r²SCAN run on O-site N dopant in low-density a-InGaZnO4 (5.53 g/cc), at an O site originally bonded to Ga at 1.88 Å, Zn at 1.99 Å, Ga at 2.02 Å, In at 2.31 Å (remark: a learned potential made the glass; not checked against measurements, and a related check on crystals missed; a single hole may be bound too weakly; one site in one model) finished: transition level ε(+/0) measured down from the CBM = 0.39 eV, transition level ε(0/-) measured down from the CBM = 0.98 eV, transition level ε(+/0) measured from the VBM = 0.99 eV, transition level ε(0/-) measured from the VBM = 0.41 eV
a mean-field microkinetic model on RPBE//rev-vdW-DF2 (worse than guessing on published processes) run on Rh thermal ALD on Rh(111) with RhH(PF3)4 as the precursor and (CH3)3CNH2 as the co-reactant, doses: 10 Pa for 2 s then 100 Pa for 10 s, with 5 s purges (remark: this model missed its lab check; no growth of Rh; that may be false, as this functional puts deposition too far uphill) finished: net areal density of Rh atoms added per cycle at 100 °C = 0.00 atoms/nm², net areal density of Rh atoms added per cycle at 200 °C = 0.00 atoms/nm², net areal density of Rh atoms added per cycle at 300 °C = 0.00 atoms/nm²
PBEsol on HSE06 geometries run on amorphous SiO2 on amorphous InGaZnO4, O vacancy with added H (charge +3; 1.2 Å into the amorphous InGaZnO4 from the interface; nearest its centre are H at 0.0 Å, O at 1.0 Å and O at 1.8 Å) in a stack (remark: atoms' shifts narrowly missed their lab check; one small model of the interface; includes a wider rearrangement of the stack; atoms move off their sites; the passivant doesn't stay bonded at the defect) finished: defect-induced O 1s BE shift in the initial-state approximation (one atom, 3.4 Å from the defect center) = 1.01 eV, initial-state contribution to the defect-induced O 1s binding-energy shift ΔEB of an individual atom 3.8 Å from the defect center (algebraically 3rd highest of 3 distinct shifts at that distance) = 0.40 eV, change in O 1s binding energy on introducing the defect (initial-state model, single-atom value, 2nd highest among 3 kinds of site 3.8 Å from the defect centre) = 0.49 eV, initial-state contribution to the defect-induced O 1s binding-energy shift ΔEB of an individual atom 3.8 Å from the defect center (algebraically largest of 3 distinct shifts at that distance) = 1.72 eV
r²SCAN on HSE06 geometries run on 4H-silicon carbide (P63mc), P_Si-V_Si, 4H polytype, charge 0, spin 3/2, on the hexagonal site of Si and the quasi-cubic site of Si, about Cs symmetry, nucleus: Si with 4 C at 1.84 to 1.91 Å, 1.84 Å from the atom with the most spin, mean of 2 alike (remark: the isotropic part lacks core polarization) finished: ²⁹Si isotropic hf coupling (Axx + Ayy + Azz)/3 = 10.1 MHz, anisotropic HF interaction constant b for ²⁹Si (defined by A∥ = a + 2b) = -0.20 MHz
binary-encounter-Bethe (BEB) theory on Hartree-Fock orbitals with an ωB97M-V threshold run on gaseous MnF, name: manganese monofluoride (remark: not checked against measurements; Hartree-Fock's electronic state may differ from DFT's) finished: maximum total ionisation cross section by electron impact = 4.42 Å², electron energy at the ionization cross section maximum = 92 eV
r²SCAN+rVV10 run on antipolar Pbca HfO2 co-doped with 12.5% La and 6.25% Ti on the cation sublattice and charge-compensated by 3.12% vacancies on the O sublattice, zero external stress, random alloy modelled by one Hf26La4Ti2O62 SQS (remark: not checked against measurements; the polar phase is strongly distorted) finished: energy referenced to the polar Pca21 structure = -11.5 meV per formula unit
r²SCAN-D4/SMD//B3LYP-D4 run on cleavage of the Si–Cl bond in the SiH(SiH3)2–Cl cluster model of halogen-etched silicon by HF2⁻ in aqueous solution, 3 additional explicit H₂O, etchant at 1 mol L⁻¹, associative reaction path (remark: this method missed its lab check; the change with temperature is unreliable; rough, as its top isn't a saddle) finished: per-bond log10 TST rate (rate in s⁻¹) for 1 M etchant at T = 80 °C = 6.8
transition-state theory on ωB97M-V//r²SCAN+rVV10 run on amorphous HfO2 with 6.7 OH/nm², reaction Ru(tmm)(CO)3 → Ru(tmm)(CO)2* + CO (Ru(tmm)(CO)3 = tricarbonyl(trimethylenemethane)ruthenium) at a full inhibitor layer of bis(dimethylamino)dimethylsilane (bound by SiMe2(NMe2)2 + H* → SiC4H12N* + C2H7N; 1.7 per nm²), less one molecule per cell,, 1.19 nm² supercell, gas pressure 10 Pa (remark: not checked against measurements; one patch of a glass that a learned potential made; with estimated vibrations) finished: kB T² d ln k_des/dT for the gaseous product at 250 °C = 0.44 eV, 250 °C desorption rate constant of the gaseous product, as log10(k/s⁻¹) = 9.7
PBEsol on r²SCAN geometries run on additional zinc atom in the amorphous InGaZnO4 matrix, charge state +2, EF at midgap, averaged over the lowest-energy site of each cell (remark: not checked against measurements; a learned potential made the glass) finished: solution energy referenced to bulk Zn = -2.56 eV, E_sol (ref. free Zn atom) = -4.14 eV
PBE0-D3(BJ)//ωB97X-D3(BJ) run on gas-phase dissociative ionization e⁻ + ZnCl(NEt2) → Zn(NEt2) + Cl⁺ + 2 e⁻ (remark: not checked against measurements) finished: thermochemical threshold at 0 K = 17.59 eV
rev-vdW-DF2 run on loss of one H atom from adsorbed CH2CHCH2 to the surface, forming CH2CHCH* and H*, on Si-terminated NiSi2(111) (remark: this method missed its lab check) finished: energy barrier for the surface reaction from the adsorbed initial state = 1.54 eV
PBEsol run on polar orthorhombic (Pca21) HfO2 with Y on 12.5% of the cation sites, Si on 6.25% of the cation sites and compensating vacancies on 3.12% of the O sites, stress-free, one quasi-random Hf26Y4Si2O62 cell, uniform polarization reversal with oxygen crossing the cation planes, through Pbcm (remark: the same calculation in r2SCAN+rVV10 missed its lab check; the polar phase is strongly distorted; real films switch at far lower fields) finished: intrinsic coercive field from the maximum slope of the switching path, forward = 18.8 MV/cm, backward-switching intrinsic Ec, from the steepest gradient of the energy–polarization path = 29.9 MV/cm
ωB97X-D3(BJ) run on the gas-phase oxidative addition Ir(acac)(CO)2 + CH4 → IrH(acac)(CH3)(CO)2, acac: acetylacetonate (remark: a species has a lower, rearranged form) finished: Hirshfeld atomic charge q(Ir) in the product = 0.22 e
r²SCAN+rVV10 run on initially unpassivated ruthenium (0001) surface with oxygen adsorbed to an areal density of 11.9 atoms/nm², removal of one surface atom as RuO3(g), 0.76 nm² supercell (remark: not checked against measurements; an upper bound) finished: energy required for removal at the least strongly held site found, any ligands being taken from the surface = 7.88 eV
scalar-relativistic LDA run on an isolated pair of neutral Na and Y atoms, lowest electronic state found, relative to the separate atoms (remark: not checked against measurements) finished: potential energy of interaction with the atoms 0.2 Å apart = 8159.9 eV, potential energy of interaction with the atoms 0.25 Å apart = 5097.6 eV, potential energy of interaction with the atoms 0.3 Å apart = 3327.2 eV, potential energy of interaction with the atoms 0.35 Å apart = 2267.2 eV, potential energy of interaction with the atoms 0.4 Å apart = 1609.9 eV, potential energy of interaction with the atoms 0.45 Å apart = 1183.9 eV
rev-vdW-DF2 on r²SCAN+rVV10 geometries run on single Al adatom on free-standing pristine monolayer h-BN under 2% biaxial tensile strain (remark: not checked against measurements) finished: through-sheet diffusion barrier from where the atom lands = 5.73 eV
scalar-relativistic r²SCAN run on Ga + Nb system (two neutral atoms in free space), lowest unrestricted SCF solution located finished: expectation value of S² at a separation of 0.7 Å = 2.01, expectation value of S² at a separation of 0.8 Å = 2.01, expectation value of S² at a separation of 0.9 Å = 2.01, expectation value of S² at a separation of 1 Å = 2.02, expectation value of S² at a separation of 1.1 Å = 2.02, expectation value of S² at a separation of 1.2 Å = 2.02
r²SCAN run on Ca and Hf co-doped wurtzite Al0.67Sc0.33N (2.08% and 2.08% of cation sites, respectively), zero external stress, random alloy modelled by one Al30Sc16HfCaN48 SQS finished: static dielectric tensor component ε11 = ε22 at constant strain (3 ∥ c) = 9.65, c-axis static dielectric constant, strain-clamped = 13.34
r²SCAN + SOC run on orthorhombic Y-Pd-Ga compound YPd2Ga (Pnma), DFT structure at the r2SCAN level, a axis longest and c shortest finished: ρ₀λ product along a (constant mean free path approximation) = 22.0 ×10⁻¹⁶ Ω m², b-axis ρ₀λ figure of merit in the constant-mean-free-path approximation = 11.3 ×10⁻¹⁶ Ω m², c-axis ρ₀λ figure of merit in the constant-mean-free-path approximation = 22.9 ×10⁻¹⁶ Ω m², ρλ product (constant mean free path, from the direction-averaged conductivity) = 16.9 ×10⁻¹⁶ Ω m²
PBE0-D3(BJ) run on gas-phase reaction CoCp(C2Me2)(CO) → CoCp(CO) + butyne, C2Me2: 2-butyne, butyne: 2-butyne (remark: this method missed its lab check) finished: bond dissociation enthalpy, ΔH_298 = 79.6 kJ/mol, reaction entropy at 298 K and 1 bar = 188 J/(mol K)
ωB97M-V//ωB97X-D3(BJ) run on gas-phase dissociation B(CH2SiMe3)Cl2 → B(CH2SiMe3)Cl + Cl (remark: not checked against measurements) finished: ΔE_diss(0 K) = 5.31 eV
PBE0-D3(BJ) on r²SCAN+rVV10 geometries run on a-SiO2 (1 OH per 6 Si, Si36O75H6 supercell), reaction Si-O + HF → Si-F + H-O of one molecule with one Si-O bond, at a typical Si–O–Si linkage of 142°, breaking bond 1.62 Å, target Si bonded to 4 O, leaving O to 2 Si (remark: the glass is a bond-switching model) finished: calculated HOMO–LUMO gap at Γ of the initial molecule-free cell = 8.32 eV, calculated HOMO–LUMO gap of the reactant-complex cell at Γ = 8.27 eV, calculated Γ-point band gap of the cell at the transition state = 8.09 eV, calculated zone-centre energy gap of the cell at the product geometry = 8.20 eV
r²SCAN run on Cu (Fm-3m), free-standing 0.62 nm thick (111) film, 3 atomic layers, with 9 Cl atoms/nm² adsorbed in an ordered layer on the top face finished: geometry-optimised interlayer separation (layers 1 and 2 from the top) = 2.032 Å, geometry-optimised interlayer separation (layers 2 and 3 from the top) = 2.051 Å
r²SCAN run on BAs (F-43m), in shear on (111) along [-1-12], other stresses relaxed finished: strain energy at 1.4% shear strain = 1.0 meV/atom, strain energy at 3.5% shear strain = 6.6 meV/atom, strain energy at 7% shear strain = 26.9 meV/atom, strain energy at 10.5% shear strain = 61.5 meV/atom, strain energy at 14% shear strain = 110.9 meV/atom, strain energy at 17.5% shear strain = 174.8 meV/atom
binary-encounter-Bethe (BEB) theory on Hartree-Fock orbitals with an ωB97M-V threshold run on gaseous Mo(NtBu)F, name: (tert-butylimido)fluoromolybdenum (remark: not checked against measurements; Hartree-Fock's electronic state may differ from DFT's) finished: maximum total ionisation cross section by electron impact = 17.2 Å², electron energy at the ionization cross section maximum = 82 eV
r²SCAN ΔSCF on r²SCAN+rVV10 geometries run on AlN(0001) with 75% NH2 and 25% NH3 on the top-layer Al sites, C atom (in C5HF6O2, which has no bond to the surface; bonded to O and 2 C; one of 2 alike) of reacted hexafluoroacetylacetone (enol) (split into C5HF6O2 (with no bond to the surface) and H (on N)), θ = 1.00 nm⁻² (remark: its lab check passed, but had no case like this; the slab has an unscreened polarization field; the slab's own field lowers the top's lines by roughly 0.55 eV against the substrate's; other products may be lower) finished: binding energy Eb of the carbon 1s level with respect to the vacuum level of the surface without adsorbates (calibrated to one measured line) = 290.92 eV
optB88-vdW//rev-vdW-DF2 run on reaction Mo(CH2CHCHCH2)3(g) + 3/2 (CH3)3CNH2(g) → Mo(s) + 3/2 CH3C(CH2)CH3(g) + 3 CH3CHCH2(g) + 3/2 CH3CN(g) (remark: this method missed its lab check, putting depositions too far uphill) finished: electronic energy change of the reaction, ΔE = 0.57 eV, thermodynamic driving force as ΔG of reaction at 200 °C, each gas at 1 bar = -3.01 eV, thermodynamic driving force as ΔG of reaction at 300 °C, each gas at 1 bar = -3.70 eV, thermodynamic driving force as ΔG of reaction at 400 °C, each gas at 1 bar = -4.38 eV
PBEsol + Boltzmann transport with a constant mean free path run on SrSn (Cmcm), r2SCAN structure, axes c < a < b (remark: the same calculation in r2SCAN missed its lab check; the mean Hall coefficient's sign depends on the scattering that is assumed; so anisotropic that a polycrystal's value can lie far from the mean) finished: low-field Hall coefficient R0 for H ∥ a at T = 295 K = -17.8 ×10⁻¹⁰ m³/C, ordinary low-field Hall coefficient RH for B ∥ b at 295 K (negative for electrons) = 6.37 ×10⁻¹⁰ m³/C, low-field ordinary RH (295 K, H ∥ c) = -3.82 ×10⁻¹⁰ m³/C, low-field ordinary Hall constant at 295 K, averaged over field directions (positive if hole-like) = -5.09 ×10⁻¹⁰ m³/C
RPBE ΔSCF on r²SCAN+rVV10 geometries run on clean CoSi2(111) with the surface stacking sequence Si/Co/Si, surface Co atom (bonded to 7 Si, and to Si of the adsorbate; 0.5 Å below the adsorbate-free surface's top heavy atom) beside intact adsorbed SiF2, θ = 0.91 nm⁻² (remark: its lab check passed, but had no case like this) finished: Co 2p3/2 CLS relative to the substrate component = 0.01 eV
PBEsol ΔSCF on r²SCAN+rVV10 geometries run on hydroxylated hexagonal La2O3(0001), with 10.0 OH per nm², S atom (in C2H5S; bonded to C, and to La of the surface; accepting 4 H bonds from O) of reacted EtSH (split into C2H5S (on La) and H (on O)), coverage 0.83 per nm² (remark: not checked against measurements; one of several forms of this termination; the surface is metastable, as it has a lower form; other products may be lower; a little less sure, as it converged slowly) finished: ΔBE(S 2p3/2) vs. S bonded to H and C in EtSH(g) = -4.20 eV
ωB97M-V/C-PCM//B3LYP-D4 run on Ge-Ge bond cleavage by aqueous HF in the GeH(SiH3)2-GeH3 cluster model of SiGe, extra explicit H2O: 3, etchant: 1 mol/L, pathway: direct, no adduct (remark: this method missed its lab check; ωB97M-V's barriers for Ge and SiGe are far above those from measured etch rates) finished: effective activation Gibbs energy at 25 °C (maximum rise above the lowest preceding minimum, reactants included) = 178.4 kJ/mol, per-bond log10 TST rate (rate in s⁻¹) for 1 M etchant at T = 25 °C = -18.5
LAK on r²SCAN geometries run on amorphous In-Ga-Zn oxide (In:Ga:Zn = 1:3:2), metal with the most spin at interstitial H (charge 0; with a neutral H atom or a hole on O) (remark: a learned potential made the glass; the isotropic part lacks core polarization; such forms are almost never the stable ones; most sites ionize in HSE06) finished: isotropic ⁶⁷Zn hyperfine coupling (mean over 8 sites where that is Zn) = -27.0 MHz, isotropic ⁶⁷Zn hyperfine coupling (lowest of 8 sites where that is Zn) = -58.0 MHz, isotropic ⁶⁷Zn hyperfine coupling (highest of 8 sites where that is Zn) = 16.0 MHz, scatter (1σ) of the isotropic ⁶⁷Zn hyperfine coupling (over 8 sites where that is Zn) = 26 MHz